First-principles data

A neutral Se vacancy defect (site 2 of 4) in MgHgSe₂ (space group P1, No. 1) (32-atom cell, from the pure elements) was studied in HSE, where its E_f equals 1.7 eV.

A substitutional Se impurity at the Br site (4-fold site) in CsPbBr₃ (space group Cmcm, No. 63) (1 in 18) was studied in r²SCAN, where its unit-cell edge length a equals 4.517 Å, its unit cell dimension b equals 14.99 Å, its c lattice constant equals 11.36 Å, its mean dopant–neighbour distance over the 2 closest atoms equals 2.755 Å and its relative change in mean atomic volume equals -1.156 %.

A (0001)-oriented surface of Ti₂TaMo₂ (space group R3̄m, No. 166) (13.9 Å film) was studied in LDA (VWN), where its electronic density of states near the Fermi level (within about 0.2 eV) equals 1.224 states/eV per atom.

Within r²SCAN, a (0 1 0)-oriented surface of Bi₃InS₆ (space group P2₁/m, No. 11) (4.0 Å film) (remark: doubtful: it includes the strain energy of another functional's geometry) is found to have a specific surface energy of 0.2 J m-2.

A neutral N interstitial in In₂GaAl₃N₆ (space group Pm, No. 6) (24-atom cell) was studied in B3PW91, where its calculated maximum bandgap in the neighbourhood of the Fermi energy equals 2.091 eV, its calculated highest occupied to lowest unoccupied eigenvalue gap equals 2.091 eV, its total magnetic moment per cell equals 1 μ_B and its largest atomic spin magnetic moment equals 0.488 μ_B.

Within GGA-PBEsol, NbMo3Ir6Co6 (space group Imm2) is found to have a mean atomic volume of 13 Å³ per atom.

Within r²SCAN, a substitutional Zn impurity at the Ni site (next to 4 Fe, 6 Ni and 2 Pd) in Fe₂Pt₂PdNi₃ (space group P4mm, No. 99) (1 in 12) is found to have a unit-cell edge length a of 3.782 Å, a c lattice constant of 7.226 Å, a mean dopant–neighbour distance over the 12 closest atoms of 2.609 Å and a relative change in mean atomic volume of 0.677 %.

Within LDA, a neutral C interstitial in TaMo3Ge4Si4 (space group Pm) (24-atom cell) is found to have an electronic density of states near the Fermi level (within about 0.4 eV) of 0.185 states/eV per atom.

Ru3Co2Cu (space group Amm2) was studied in PET-OMat-S (machine-learned potential), where its formation energy from the elements equals 0.2 eV atom⁻¹.

Within GGA-PBEsol, Si substituting for Ga in Y2IrGa3 (space group P63/mmc) (1 in 18) is found to have a substitution energy of 0.2 eV.

ScRhPt₂ (space group P4/mmm, No. 123) was studied in GGA-PBEsol, where its electronic density of states near the Fermi level (within about 0.4 eV) equals 0.779 states/eV per atom.

Within r²SCAN+rVV10, Ti substituting for Cr in Zr2Cr3Si (space group P63/mmc) (1 in 18) is found to have an electronic density of states near the Fermi level (within about 0.4 eV) of 0.927 states/eV per atom.

TaSnPt₂Se₈ (space group Pm, No. 6) was studied in r²SCAN+D3(BJ), where its avg. interlayer spacing equals 5.875 Å.

Within GGA-PBEsol, the (100) surface of CrFe5Ni6 (space group C2/m) (12.1 Å film) (remark: doubtful) is found to have a WF of 5.1 eV.

Within LDA, a neutral Mo vacancy defect (site 4 of 4) in Mo₄S₇Se (space group P3m1, No. 156) (36-atom cell, from the pure elements) (remark: doubtful: it includes the strain energy of another functional's geometry) is found to have an E_f of 7.1 eV.

Within HSE, a neutral Sb-on-In antisite (site 4 of 5) in In5SnSb3Te (space group P1) (30-atom cell) is found to have a calculated maximum bandgap in the neighbourhood of the Fermi energy of 0.508 eV and a calculated highest occupied to lowest unoccupied eigenvalue gap of 0.508 eV.

The (110) surface of KAg3Te2 (space group C2/m) (4.3 Å film) was studied in HSE, where its calculated smallest direct gap equals 2.593 eV.

Within optB88-vdW, a (101̄0)-oriented surface of Rb₂AuCl (space group R3̄m, No. 166) (8.1 Å film) is found to have an ionisation energy of 3.4 eV.

Within PET-OMAD-S (machine-learned potential), BaRuZnP (space group P4/nmm) is found to have an elastic stiffness coefficient c44 of 6.12 GPa and a VRH Poisson's ratio of 0.321.

A (1 0 0)-oriented surface of Au₂CuIn (space group I4/mmm, No. 139) (4.2 Å film) was studied in BEEF-vdW, where its electronic density of states near the Fermi level (within about 0.2 eV) equals 0.403 states/eV per atom.

Within HSE, a substitutional Pd impurity at the Ge site in scheelite-type ZrGeO₄ (1 in 4) is found to have a calculated maximum bandgap in the neighbourhood of the Fermi energy of 3.033 eV and a calculated highest occupied to lowest unoccupied eigenvalue gap of 3.033 eV.

Within LDA, Sc4GeTe4 (space group C2/m) is found to have a calculated VBM–CBM gap of 0.0 eV.

NaPbIrH₆ (space group F4̄3m, No. 216) was studied in MACE-MPA-0 (machine-learned potential) (remark: without LO-TO splitting), where its highest phonon wavenumber at q = 0 (without LO–TO splitting) equals 1975 1/cm.

Within EV93, Ta substituting for Ge in cristobalite-like GeSe2 (space group I-42d) (1 in 10) is found to have a total magnetic moment per cell of 0.994 μ_B and a largest atomic spin magnetic moment of 0.488 μ_B.

Within HISS, a (1 0 1)-oriented surface of Ti₄Ru₅Sn (space group P4/mmm, No. 123) (9.0 Å film) is found to have a WF of 3.6 eV.

Within r²SCAN+D3(BJ), a neutral O interstitial in Hf₄ZrSe₆Te₄ (space group P3m1, No. 156) (45-atom cell) is found to have a maximum host-atom displacement Δr_max of 1.948 Å.

Ag4SiGeTe6 (space group Cm) was studied in SevenNet-0 (machine-learned potential), where its compression modulus equals 37 GPa.

Within TM, a substitutional As impurity at the Au site in alpha-TiAu (1 in 16) (remark: doubtful: it includes the strain energy of another functional's geometry) is found to have a substitution energy of -0.1 eV.

A substitutional Sn impurity at the In site (site 1 of 2) in Pd₁₂CuIn₃ (space group P4/mmm, No. 123) (1 in 6) was studied in HSE, where its electronic density of states near the Fermi level (within about 0.4 eV) equals 0.467 states/eV per atom.

Within GGA-PBEsol, a neutral Au-on-Sc antisite (8-fold site) in Sc₃Pt₂Au (space group P4/mmm, No. 123) (24-atom cell, from the pure elements) is found to have an E_f of 1.2 eV.

Ag₂RhCl₆ (space group R3̄, No. 148) was studied in rVV10, where its mean atomic volume equals 23 Å³ per atom.

Within PET-OMat-S (machine-learned potential), In4Au8BiSb3 (space group Fmm2) is found to have a compression modulus of 67 GPa.